Simulation summary

Formula & Symmetry & Functional & Result \\
\hline
rhombohedral VMnRu₄Si₂ & R3̄m, no. 166 & r²SCAN & magnetisation 0.44 T; spin polarisation at Fermi level 68 % \\
tetragonal NiRh₄Zn₂Sn & P4/mmm, no. 123 & r²SCAN & magnetisation 0.25 T; spin polarisation at Fermi level -28 % \\
Fe4Al11 & P-1 & r²SCAN & magnetisation 0.17 T; spin polarisation at Fermi level 73 % \\
rhombohedral AgMn₃(BO₃)₄ & R32, no. 155 & r2SCAN+U & magnetisation 0.61 T; spin polarisation at Fermi level 100 % \\
TiNiGa & P-6m2 & r²SCAN & magnetisation 0.25 T; spin polarisation at Fermi level 21 % \\
tetragonal RbAc₂CoO₅ & P4/mbm, no. 127 & r2SCAN+U & magnetisation 0.16 T \\
trigonal AcNiTcO₆ & P312, no. 149 & r2SCAN+U & magnetisation 0.19 T \\
cubic Rb₄KPu₃O₁₂ & Im3̄m, no. 229 & r²SCAN & magnetisation 0.10 T \\
rhombohedral Zr₂MnOs₃ & R3̄m, no. 166 & r²SCAN & magnetisation 0.27 T; spin polarisation at Fermi level 5 % \\
triclinic RbAg₂MnBr₆ & P1, no. 1 & r2SCAN+U+rVV10 & magnetisation 0.19 T; spin polarisation at Fermi level 13 % \\
orthorhombic Sc₃Te & Cmcm, no. 63 & r²SCAN & magnetisation 0.12 T; spin polarisation at Fermi level 12 % \\
rhombohedral Rb₄Ac₃PuO₈ & R3̄m, no. 166 & r²SCAN & magnetisation 0.18 T \\
triclinic C₇H₁₀CoN₂O₁₁ & P1̄, no. 2 & r2SCAN+U+rVV10 & magnetisation 0.12 T \\
cubic Cs₂NaPuF₆ & Fm3̄m, no. 225 & r²SCAN & magnetisation 0.30 T \\
orthorhombic Sr₃VBr₈ & C222, no. 21 & r2SCAN+U+rVV10 & magnetisation 0.080 T \\
double perovskite La₂NiIrO₆ & - & r2SCAN+U & magnetisation 0.094 T \\
monoclinic Rb₂KPuBr₆ & P2₁/c, no. 14 & r2SCAN+U & magnetisation 0.15 T \\
monoclinic Na₃PuTi₂S₆ & C2/m, no. 12 & r²SCAN & magnetisation 0.34 T; spin polarisation at Fermi level 100 % \\
triclinic CoNb₃(PO₄)₆ & P1, no. 1 & r2SCAN+U & magnetisation 0.098 T \\
triclinic Co₂IrBr₈ & P1̄, no. 2 & r2SCAN+U+rVV10 & magnetisation 0.041 T; spin polarisation at Fermi level -68 % \\
Cs3U2O7 & Cmcm & r2SCAN+U & magnetisation 0.050 T \\
monoclinic VMoO₅ & Cm, no. 8 & r2SCAN+U+rVV10 & magnetisation 0.13 T \\
rhombohedral Ti₂V₂Mo₃ & R3̄m, no. 166 & r²SCAN & magnetisation 0.34 T; spin polarisation at Fermi level -41 % \\
monoclinic Rb₂InNpBr₆ & P2₁/c, no. 14 & r2SCAN+U & magnetisation 0.12 T \\